| formula | system | theory | remark | result |
|---|---|---|---|---|
| adsorbate-free Ge(100) with buckled Ge-Ge dimers in a p(2×2) arrangement | Cl atom (bonded to Ge of the surface) of reacted SiHCl3 (split into Cl2HSi (on Ge) and Cl (on Ge)), θ = 0.78 nm⁻² | PBEsol ΔSCF on r2SCAN+rVV10 geometries | not checked against measurements; other products may be lower | core-level Cl 2p3/2 binding-energy shift (relative to Cl bonded to Si in gaseous SiHCl3) -3.48 eV |
| bare β-Si3N4(0001) | Cl atom (bonded to Zr, and to Si of the surface; one of 3 alike) of intact adsorbed ZrCl4, coverage 0.67 per nm² | HSE06 ΔSCF on r2SCAN+rVV10 geometries | not checked against measurements; the surface is metastable, as it has a lower form | core-level Cl 2p3/2 binding-energy shift (relative to Cl bonded to Zr in gaseous ZrCl4) -0.66 eV |
| bare AlN(10-10) | Cl atom (bonded to Al of the surface) of reacted SiH2Cl2 (split into ClH2Si (on Al and N) and Cl (on Al)), coverage 1.08 per nm² | r2SCAN ΔSCF on r2SCAN+rVV10 geometries | not checked against measurements; other products may be lower | core-level Cl 2p3/2 binding-energy shift (relative to Cl bonded to Si in gaseous SiH2Cl2) -2.27 eV; initial-state part of the Cl 2p3/2 shift (relative to Cl bonded to Si in gaseous SiH2Cl2) -0.66 eV; final-state (screening) part of the Cl 2p3/2 shift (relative to Cl bonded to Si in gaseous SiH2Cl2) -1.61 eV |
| amorphous SiO₂ surface at a coverage of 4.1 OH per nm² | Cl atom (in Cl3Hf; bonded to Hf; one of 3 alike) of the adsorbed product of the step O-H* + HfCl4 → O-HfCl3* + HCl, θ = 0.69 nm⁻² | HSE06 ΔSCF on r2SCAN+rVV10 geometries | not checked against measurements; one small patch, and a learned potential made the glass; the surface is metastable, as it has a lower form; the product may have lower forms | core-level Cl 2p3/2 binding-energy shift (relative to Cl bonded to Hf in gaseous HfCl4) -1.21 eV |
| Ir(111)-(2×2)-O (θ = 1/4, fcc sites) | Cl atom (in Cl3Si; bonded to Si; one of 2 alike) of reacted Si2Cl6 (split into Cl2Si (on Ir and O), Cl3OSi (with O from the slab, on Ir) and Cl (on Ir)), θ = 0.98 nm⁻² | RPBE ΔSCF on r2SCAN+rVV10 geometries | not checked against measurements; other products may be lower; a charge-transfer final state, so the main line may lie higher | core-level Cl 2p3/2 binding-energy shift (relative to Cl bonded to Si in gaseous Si2Cl6, after adding the adsorbate-free surface's work function) -0.84 eV |
| Al(111) (clean surface) | Cl atom (bonded to Al of the surface) of reacted SiH2Cl2 (split into ClH2Si (on Al) and Cl (on Al)), θ = 0.91 nm⁻² | r2SCAN ΔSCF on r2SCAN+rVV10 geometries | not checked against measurements; other products may be lower | core-level Cl 2p3/2 binding-energy shift (relative to Cl bonded to Si in gaseous SiH2Cl2, after adding the adsorbate-free surface's work function) -4.13 eV; initial-state part of the Cl 2p3/2 shift (relative to Cl bonded to Si in gaseous SiH2Cl2, after adding the adsorbate-free surface's work function) -1.30 eV; final-state (screening) part of the Cl 2p3/2 shift (relative to Cl bonded to Si in gaseous SiH2Cl2, after adding the adsorbate-free surface's work function) -2.83 eV |
| bare monoclinic-phase HfO₂ (1̄11) substrate | Cl atom (bonded to Si; Cl-Si 2.12 Å) of intact adsorbed SiCl4, θ = 0.76 nm⁻² | PBEsol ΔSCF on r2SCAN+rVV10 geometries | not checked against measurements; at best metastable, as a reacted form is lower | core-level Cl 2p3/2 binding-energy shift (relative to Cl bonded to Si in gaseous SiCl4) -2.88 eV |
| non-crystalline Al₂O₃ carrying 7.2 fluorine atoms per nm² of surface | Cl atom (bonded to B) of intact adsorbed BCl3, θ = 0.90 nm⁻² | HSE06 ΔSCF on r2SCAN+rVV10 geometries | not checked against measurements; one small patch, and a learned potential made the glass; the surface is metastable, as it has a lower form; partly dissociated, with a bond stretched by over 18%; at best metastable, as a reacted form is lower; a bond of the surface opens | core-level Cl 2p3/2 binding-energy shift (relative to Cl bonded to B in gaseous BCl3) -1.28 eV |
| Cu(111) (clean surface) | Cl atom (in Cl4Mo; bonded to Mo, and to 2 Cu of the surface; one of 2 alike) of the adsorbed product of the step MoCl5 → MoCl4* + Cl*, θ = 1.14 nm⁻² | RPBE ΔSCF on r2SCAN+rVV10 geometries | not checked against measurements; the product may have lower forms | core-level Cl 2p3/2 binding-energy shift (relative to Cl bonded to H in gaseous HCl, after adding the adsorbate-free surface's work function) -4.26 eV |
| amorphous InGaZnO₄ surface at a coverage of 6.9 OH per nm² | Cl atom (bonded to Ga of the surface) of reacted SiH2Cl2 (split into ClH2Si (on O) and Cl (on Ga)), θ = 0.86 nm⁻² | HSE06 ΔSCF on r2SCAN+rVV10 geometries | not checked against measurements; one small patch, and a learned potential made the glass; the surface is metastable, as it has a lower form; other products may be lower | core-level Cl 2p3/2 binding-energy shift (relative to Cl bonded to Si in gaseous SiH2Cl2) -2.89 eV |
| Si(100)-(2×1):H,OH with one of each on every dimer and all OH along the same edge of the row | Cl atom (in BCl2; bonded to B; one of 2 alike) of reacted BCl3 (split into BCl2HO (with OH from the slab, with no bond to the surface) and Cl (on Si)), θ = 0.85 nm⁻² | PBEsol ΔSCF on r2SCAN+rVV10 geometries | not checked against measurements; other products may be lower | core-level Cl 2p3/2 binding-energy shift (relative to Cl bonded to B in gaseous BCl3) -2.35 eV |
| bare, distorted (100) surface of cubic TaN | Cl atom (bonded to Si, and to Ta of the surface) of intact adsorbed SiMe3Cl, θ = 0.65 nm⁻² | RPBE ΔSCF on r2SCAN+rVV10 geometries | not checked against measurements; the thin slab distorts; the surface is metastable, as it has a lower form; the slab is probably too thin, so it may be 0.4 eV off; at best metastable, as a reacted form is lower; the hole is probably overscreened in this small cell | core-level Cl 2p3/2 binding-energy shift (relative to Cl bonded to Si in gaseous SiMe3Cl, after adding the adsorbate-free surface's work function) -0.88 eV |
| clean TiN(100) | Cl atom (bonded to Si, and to Ti of the surface; one of 2 alike) of intact adsorbed SiH2Cl2, θ = 0.86 nm⁻² | PBEsol ΔSCF on r2SCAN+rVV10 geometries | not checked against measurements; at best metastable, as a reacted form is lower | core-level Cl 2p3/2 binding-energy shift (relative to Cl bonded to Si in gaseous SiH2Cl2, after adding the adsorbate-free surface's work function) -3.77 eV |
| Rh(111) (clean surface) | Cl atom (in ClMoO2; bonded to Mo) of the adsorbed product of the step MoO2Cl2 → MoO2Cl* + Cl*, θ = 1.01 nm⁻² | RPBE ΔSCF on r2SCAN+rVV10 geometries | not checked against measurements; the product may have lower forms | core-level Cl 2p3/2 binding-energy shift (relative to Cl bonded to Mo in gaseous MoO2Cl2, after adding the adsorbate-free surface's work function) -3.01 eV |
| bare Co(0001) | Cl atom (bonded to 3 Co of the surface; one of 2 alike) of reacted AlCl3 (split into AlCl (on Co) and 2 × Cl (on Co)), coverage 1.19 per nm² | r2SCAN ΔSCF on r2SCAN+rVV10 geometries | not checked against measurements; other products may be lower | core-level Cl 2p3/2 binding-energy shift (relative to Cl bonded to Al in gaseous AlCl3, after adding the adsorbate-free surface's work function) -2.76 eV; initial-state part of the Cl 2p3/2 shift (relative to Cl bonded to Al in gaseous AlCl3, after adding the adsorbate-free surface's work function) 0.63 eV; final-state (screening) part of the Cl 2p3/2 shift (relative to Cl bonded to Al in gaseous AlCl3, after adding the adsorbate-free surface's work function) -3.39 eV |
| clean MgO(100) | Cl atom (bonded to Hf, and to Mg of the surface; one of 4 alike) of intact adsorbed HfCl4, θ = 0.71 nm⁻² | r2SCAN ΔSCF on r2SCAN+rVV10 geometries | not checked against measurements; a bond of the surface opens | core-level Cl 2p3/2 binding-energy shift (relative to Cl bonded to Hf in gaseous HfCl4) -2.59 eV; initial-state part of the Cl 2p3/2 shift (relative to Cl bonded to Hf in gaseous HfCl4) -1.66 eV; final-state (screening) part of the Cl 2p3/2 shift (relative to Cl bonded to Hf in gaseous HfCl4) -0.93 eV |
| clean NiAl(110) | Cl atom (bonded to P; one of 3 alike) of intact adsorbed PCl3, θ = 1.08 nm⁻² | RPBE ΔSCF on r2SCAN+rVV10 geometries | not checked against measurements; at best metastable, as a reacted form is lower | core-level Cl 2p3/2 binding-energy shift (relative to Cl bonded to P in gaseous PCl3, after adding the adsorbate-free surface's work function) -2.62 eV |
| Ru(0001) (clean surface) | Cl atom (bonded to 3 Ru of the surface; one of 3 alike) of the adsorbed product of the step MoCl3* → MoCl2* + Cl* (earlier: MoCl5 dissociates at its bond to Cl, then the fragment gives Cl to the face), θ = 0.99 nm⁻² | RPBE ΔSCF on r2SCAN+rVV10 geometries | not checked against measurements; the product may have lower forms | core-level Cl 2p3/2 binding-energy shift (relative to Cl bonded to H in gaseous HCl, after adding the adsorbate-free surface's work function) -3.63 eV |
| W(110) (clean surface) | Cl atom (in Cl3MoO; bonded to Mo, and to 2 W of the surface) of the adsorbed product of the step MoOCl4 → MoOCl3* + Cl*, θ = 0.88 nm⁻² | RPBE ΔSCF on r2SCAN+rVV10 geometries | not checked against measurements; not fully relaxed in its magnetic state; the product may have lower forms | core-level Cl 2p3/2 binding-energy shift (relative to Cl bonded to Mo in gaseous MoOCl4, after adding the adsorbate-free surface's work function) -1.79 eV |
| bare monoclinic ZrO2(-111) | Cl atom (in ClMoO2; bonded to Mo) of the adsorbed product of the step MoO2Cl2 → MoO2Cl* + Cl*, coverage 0.75 per nm² | HSE06 ΔSCF on r2SCAN+rVV10 geometries | not checked against measurements; the product may have lower forms | core-level Cl 2p3/2 binding-energy shift (relative to Cl bonded to Mo in gaseous MoO2Cl2) -1.81 eV |
| clean InP(110) | Cl atom (bonded to Hf; one of 2 alike) of intact adsorbed HfCl4, θ = 0.68 nm⁻² | PBEsol ΔSCF on r2SCAN+rVV10 geometries | not checked against measurements | core-level Cl 2p3/2 binding-energy shift (relative to Cl bonded to Hf in gaseous HfCl4) -2.52 eV |
| p(2×1)-O/Mo(110) (0.5 ML, threefold hollow) | Cl atom (bonded to 3 Mo of the surface; one of 2 alike) of reacted Cl2 (split into 2 × Cl (on Mo)), θ = 0.89 nm⁻² | r2SCAN ΔSCF on r2SCAN+rVV10 geometries | not checked against measurements; other products may be lower | core-level Cl 2p3/2 binding-energy shift (relative to Cl bonded to Cl in gaseous Cl2, after adding the adsorbate-free surface's work function) -3.91 eV; initial-state part of the Cl 2p3/2 shift (relative to Cl bonded to Cl in gaseous Cl2, after adding the adsorbate-free surface's work function) -0.30 eV; final-state (screening) part of the Cl 2p3/2 shift (relative to Cl bonded to Cl in gaseous Cl2, after adding the adsorbate-free surface's work function) -3.61 eV |
| clean β-Ga₂O₃(010) slab | Cl atom (in ClMoO2; bonded to Mo, and to Ga of the surface) of the adsorbed product of the step MoO2Cl2 → MoO2Cl* + Cl*, θ = 0.73 nm⁻² | r2SCAN ΔSCF on r2SCAN+rVV10 geometries | not checked against measurements; the surface is metastable, as it has a lower form; the product may have lower forms | core-level Cl 2p3/2 binding-energy shift (relative to Cl bonded to Mo in gaseous MoO2Cl2) -1.44 eV; initial-state part of the Cl 2p3/2 shift (relative to Cl bonded to Mo in gaseous MoO2Cl2) -0.22 eV; final-state (screening) part of the Cl 2p3/2 shift (relative to Cl bonded to Mo in gaseous MoO2Cl2) -1.22 eV |
| bare wurtzite ZnO(10-10) | Cl atom (bonded to 2 Zn of the surface; one of 2 alike) of the adsorbed product of the step HfCl3* → HfCl2* + Cl* (earlier: HfCl4 dissociates at its bond to Cl), coverage 0.75 per nm² | PBEsol ΔSCF on r2SCAN+rVV10 geometries | not checked against measurements; the product may have lower forms | core-level Cl 2p3/2 binding-energy shift (relative to Cl bonded to Hf in gaseous HfCl4) -1.91 eV |